First-principles data

Task: estimate the optB88-vdW result for the (110) face of TiSnS2Se2 (Imm2) (5.1 Å film) (remark: doubtful: it includes the strain energy of another functional's geometry).
Answer: surface formation energy 0.41 J/m²

Q: What does DFT-PBEsol give for the (001) face of LaCo4B4 (P42/n) (5.6 Å film)?
A: The surface formation energy is 2.78 J/m².

Task: estimate the PET-OMAD-S+D3(BJ) (machine-learned potential) result for the (010) face of Ga5PAs3Sb (Cm) (6.0 Å film).
Answer: surface formation energy 0.93 J/m²

Q: What does SG4 give for the (100) face of SrBe2N2 (I4/mcm) (11.2 Å film)?
A: The surface formation energy is 2.27 J/m².

Task: estimate the DFT-HSE06 result for the (11-20) face of Hf4AuSnN2 (P-6m2) (4.8 Å film) (remark: doubtful: it includes the strain energy of another functional's geometry).
Answer: surface formation energy 1.74 J/m²

Q: What does BEEF-vdW give for the (100) face of YCoSi (P4/nmm) (7.8 Å film) (remark: doubtful: it includes the strain energy of another functional's geometry)?
A: The surface formation energy is 1.65 J/m².

Task: estimate the DFT-HSE06 result for the (10-11) face of Au6Zn8Ga (R-3) (11.9 Å film) (remark: doubtful: it includes the strain energy of another functional's geometry).
Answer: surface formation energy 0.93 J/m²

Q: What does vdW-DF2 give for the (11-20) face of CoCu2Al (R3m) (7.8 Å film) (remark: doubtful: it includes the strain energy of another functional's geometry)?
A: The surface formation energy is 1.03 J/m².